[r2SCAN meta-GGA] RuB (P-6m2), dilute Nb solute: niobium heat of solution = 0.87 eV, Nb solution enthalpy at saturation = 2.30 eV, V(cell with one Nb solute) − V(pristine cell) = 5.2 Å^3
[r2SCAN meta-GGA] Hf₃ZrN₂ (No. 12), niobium dissolved at low concentration: niobium heat of solution = 0.37 eV, Nb solution enthalpy at saturation = 0.37 eV, V(cell with one Nb solute) − V(pristine cell) = -4.6 Å^3
[r2SCAN meta-GGA] MoRu₃ (No. 187), niobium dissolved at low concentration: niobium heat of solution = -0.80 eV, Nb solution enthalpy at saturation = -0.09 eV, V(cell with one Nb solute) − V(pristine cell) = 4.0 Å^3
[r2SCAN meta-GGA] Hf₃BN₂ (No. 71), niobium dissolved at low concentration: niobium heat of solution = 0.73 eV, Nb solution enthalpy at saturation = 1.00 eV, V(cell with one Nb solute) − V(pristine cell) = -2.2 Å^3
[r2SCAN meta-GGA] Mn₂FeGe₅ (No. 118), niobium dissolved at low concentration: niobium heat of solution = -0.74 eV, Nb solution enthalpy at saturation = 0.25 eV, V(cell with one Nb solute) − V(pristine cell) = 18.6 Å^3
[r2SCAN meta-GGA] CsCl-type RuSi, niobium dissolved at low concentration: niobium heat of solution = -0.39 eV, Nb solution enthalpy at saturation = 0.62 eV, V(cell with one Nb solute) − V(pristine cell) = 7.9 Å^3
[r2SCAN meta-GGA] Zr₂GaC MAX phase, niobium dissolved at low concentration: niobium heat of solution = -0.61 eV, Nb solution enthalpy at saturation = -0.15 eV, V(cell with one Nb solute) − V(pristine cell) = -4.8 Å^3
[r2SCAN meta-GGA] Ru3Si (P4/mmm), dilute Nb solute: niobium heat of solution = -1.75 eV, Nb solution enthalpy at saturation = -0.64 eV, V(cell with one Nb solute) − V(pristine cell) = 3.5 Å^3